{"compound": "LiMn2O4 (lithium manganese(III,IV) oxide)", "space_group": "#12", "system": "(1 0 0)-oriented surface, Mn2O4 termination above Li, from the bulk band edges", "method": "r²SCAN+U", "ionization energy [eV]": 6.39}
{"compound": "MgZnS2", "space_group": "#26", "system": "F substituting for S (F_S), 2b (0.5 0.34 0.87), allowed μi giving the lowest defect E_form", "method": "r²SCAN with HSE06 band edges", "remark": "further charges may be stable", "defect formation energy E^f for a mid-gap Fermi level [eV]": 0.91}
{"compound": "YVO4 (yttrium vanadate)", "space_group": "#141", "system": "O self-interstitial (O_i)", "method": "r²SCAN with HSE06 band edges", "(2+/1+) double donor level above the valence band [eV]": 0.04, "(2+/1+) double donor level below the conduction band [eV]": 4.45, "(1+/0) donor level above the valence band [eV]": 1.07, "(1+/0) donor level below the conduction band [eV]": 3.42, "(0/2-) transition level above the valence band [eV]": 3.28, "(0/2-) transition level below the conduction band [eV]": 1.21}
{"compound": "zinc-blende beryllium monosulfide", "system": "self-trapped hole", "method": "r²SCAN", "remark": "no self-trapped carrier was found", "E_trap [eV]": 0.00}
{"compound": "tetragonal BaNi2As2(1 0 1) slab", "space_group": "#139", "system": "a half-occupied layer of Ba termination above Ni", "method": "r²SCAN", "shift of the outer Ba atoms toward the vacuum, relative to the slab midplane [Å]": -0.21}
{"compound": "tetragonal lithium metaborate", "system": "Zn substituting for Li (Zn_Li)", "method": "HSE06", "remark": "further charges may be stable", "(1+/1-) transition level above the valence band [eV]": 7.01, "(1+/1-) transition level below the conduction band [eV]": 2.20}
{"compound": "Li6NBr3", "space_group": "Ibca", "system": "C on N's site, site 8a at 0 0 0, in the growth that favours it most", "method": "r²SCAN with HSE06 band edges", "formation energy at the VBM for charge state +1 [eV]": 1.11, "formation energy at the VBM for charge state 0 [eV]": 2.34, "formation energy at the VBM for charge state -1 [eV]": 4.95}
{"compound": "zinc-blende SiGe", "system": "H interstitial defect next to B substituting for Ge (H_i–B_Ge), compositionally ordered alloy", "method": "HSE06", "complex binding energy (Fermi energy at the valence band edge, positive = bound) [eV]": 0.79, "complex binding energy (Fermi energy at mid-gap, positive = bound) [eV]": 0.68, "complex binding energy (Fermi energy at the conduction band edge, positive = bound) [eV]": -0.13, "complex binding energy (neutral pair from neutral constituents, positive = bound) [eV]": 1.59}
{"compound": "In2VF6", "space_group": "P21/c", "method": "r²SCAN", "hull distance [meV/atom]": 93, "cohesive energy of the solid [eV per atom]": 4.25, "crystallographic density Dx [g cm⁻³]": 4.29}
{"compound": "ZnRh2Se4", "space_group": "#227", "system": "Tm substituting for Zn (Tm_Zn)", "method": "DD-RSH-CAM", "remark": "further charges may be stable; 4f levels left out", "(1+/0) donor level above the valence band [eV]": 1.34, "(1+/0) donor level below the conduction band [eV]": 0.02}
{"compound": "Ca3WO6", "space_group": "R-3", "system": "(21-34) surface, ending in Ca over CaO3", "method": "r²SCAN", "height of occupied surface states above the valence-band maximum (VBM) [eV]": 1.15, "half the trace of the surface stress tensor (tensile positive) [N/m]": 0.1}
{"compound": "TeS2 (tellurium disulfide)", "space_group": "#164", "method": "r²SCAN+rVV10", "energy of exfoliation [meV/Å²]": 18.2, "layer exfoliation energy (ΔE_exf) [meV/atom]": 76, "monolayer ionization potential [eV]": 6.21}
{"compound": "Fe5C2", "space_group": "C2/c", "system": "(100) surface, ending in Fe over C", "method": "r²SCAN", "work function Φ [eV]": 4.16}
{"compound": "rutile SnO2", "space_group": "P42/mnm", "system": "N on O's site next to Zn on Sn's site", "method": "r²SCAN", "complex binding energy (N_O²⁺ + Zn_Sn⁰ -> (N_O-Zn_Sn)²⁺, positive = bound) [eV]": 4.79, "complex binding energy (N_O⁰ + Zn_Sn⁰ -> (N_O-Zn_Sn)⁰, positive = bound) [eV]": 1.66, "complex binding energy (N_O⁰ + Zn_Sn²⁻ -> (N_O-Zn_Sn)²⁻, positive = bound) [eV]": 0.02}
{"compound": "YCu4Al8(1 0 0) slab", "space_group": "#139", "system": "Al termination above Al and 4 Cu", "method": "r²SCAN", "work function Φ [eV]": 4.40}
{"compound": "Cs2ZrF6 (caesium hexafluorozirconate)", "space_group": "#164", "system": "Cr substituting for Zr (Cr_Zr)", "method": "r²SCAN with HSE06 band edges", "E_ZPL (hole capture, initial charge -1) [eV]": 4.80, "lattice relaxation energy for hole capture by the -1 charge state [eV]": 1.42, "mean phonon energy of the q → q + 1 hole-capture transition with q = -1 [meV]": 53, "Huang–Rhys factor (lower bound) for hole capture in the -1 charge state": 26.8, "classical barrier for nonradiative hole capture in charge state -1 [eV]": 2.02, "emission peak energy for radiative hole capture in charge state -1 [eV]": 3.39}
{"compound": "BeCdSn2As4", "space_group": "#82", "system": "As vacancy (V_As)", "method": "r²SCAN+rVV10 with HSE06 band edges", "remark": "further charges may be stable", "emission linewidth at 300 K for electron capture by the 0 charge state [eV]": 0.23}
{"compound": "BaBi6O4(PO4)4(0 1 0) slab", "space_group": "#2", "system": "a half-occupied layer of O termination above a half-occupied layer of O, P, a half-occupied layer of O and O", "method": "r²SCAN", "computed surface band gap [eV]": 3.09}
{"compound": "rock-salt magnesium monoxide", "system": "Zn substituting for Mg (Zn_Mg)", "method": "r²SCAN with HSE06 band edges", "(1+/0) donor level above the valence band [eV]": 0.94, "(1+/0) donor level below the conduction band [eV]": 5.61}
{"compound": "Ca2Fe7O11", "space_group": "C2/m", "system": "(110) surface, ending in O (out of FeO2) over Fe, from the bulk band edges", "method": "r²SCAN", "electron affinity [eV]": 3.43}
{"compound": "GaSbS3(1 1 1) slab", "space_group": "#62", "system": "S (out of GaS) termination above GaS, SbS, Ga (out of GaS) and S, from the bulk band edges", "method": "HSE06", "electron affinity [eV]": 4.45}
{"compound": "ScCrS3(0001) slab", "space_group": "#148", "system": "Cr termination above 3 S, from the bulk band edges", "method": "HSE06", "electron affinity [eV]": 6.00}
{"compound": "C2H5ClZn", "space_group": "Pbca", "method": "r²SCAN+rVV10", "energy of exfoliation [meV/Å²]": 11.7, "layer exfoliation energy (ΔE_exf) [meV/atom]": 12, "monolayer ionization potential [eV]": 6.35, "depth of the monolayer conduction band minimum below the vacuum level [eV]": 2.17}
{"compound": "Zn0.125Mg0.875TiO3", "space_group": "#148", "system": "random alloy", "method": "r²SCAN", "enthalpy of formation [eV per atom]": -3.17}